First-principles data

1. ionizing electron–MoO2(NH2)2 collision producing MoO2(NH2) + NH2⁺ + 2e in the gas phase: CCSD(T)//ωB97X-D3(BJ) (remark: not checked against measurements; some of this molecule's thresholds have a large triples correction) minimum energy thermochemically required for the reaction at 0 K 14.89 eV